We ran RPBE ΔSCF on r2SCAN+rVV10 geometries on a C atom (in C8H10O2Ru; bonded to 2 H, C and Ru; one of 2 alike) of reacted tricarbonyl(2,3-dimethylbutadiene)ruthenium (split into C8H10O2Ru (on Mo and O) and CO (on Mo)) on p(2×1)-O/Mo(110) (0.5 ML, threefold hollow) (coverage 0.89 × 10¹⁴ cm⁻²) (remark: not checked against measurements; other products may be lower) and found that its core-level C 1s binding-energy shift (relative to C bonded to 2 H, C and Ru in gaseous Ru(dmbd)(CO)3, after adding the adsorbate-free surface's work function) is -0.97 eV.
We ran HSE06 ΔSCF on r2SCAN+rVV10 geometries on a C atom (in C4H10Al; bonded to 2 H, C and Al; one of 2 alike) of reacted AlEt3 (split into C4H10Al (on O) and C2H5 (on Si)) on CH<sub>3</sub>-terminated amorphous SiO<sub>2</sub> (4.1 Si-CH<sub>3</sub> nm⁻²) (coverage 0.69 × 10¹⁴ cm⁻²) (remark: not checked against measurements; one small patch, and a learned potential made the glass; other products may be lower) and found that its XPS chemical shift of C 1s with respect to C bound to 2 H, C and Al in gaseous triethylaluminium is -0.23 eV.
We ran PBEsol ΔSCF on r2SCAN+rVV10 geometries on a C atom (in C2H5; bonded to 2 H and C, and to Al of the surface) of reacted ZnEt2 (split into C2H5Zn (on Al) and C2H5 (on Al)) on pristine aluminum (111) substrate (coverage 0.91 × 10¹⁴ cm⁻²) (remark: not checked against measurements; other products may be lower) and found that its core-level C 1s binding-energy shift (relative to C bonded to 2 H, C and Zn in gaseous ZnEt2, after adding the adsorbate-free surface's work function) is -2.23 eV.
We ran HSE06 ΔSCF on r2SCAN+rVV10 geometries on a C atom (in C5H3F6O2; bonded to H, O and 2 C) of reacted hexafluoroacetylacetone (enol) (turned into C5H3F6O2 (with H from the slab, on Si)) on Si(111), with one H on each top Si atom (coverage 0.87 per nm²) (remark: not checked against measurements; other products may be lower) and found that its C 1s ΔBE (ref. C in gas-phase hfacH, bonded to O and 2 C, bonds to non-H atoms 1.23, 1.43 and 1.54 Å) is -2.67 eV.